DFT results

Q: What does GGA-PBE give for orthorhombic Cs2AgAuI3Cl3 (Fmm2) (remark: doubtful: the cell and its end members may not have kept one structure)?
A: The excess enthalpy over a mechanical mixture of Fmm2 Cs2Au2I3Cl3 and Fmm2 Cs2Ag2I3Cl3 is -3.216 meV per atom.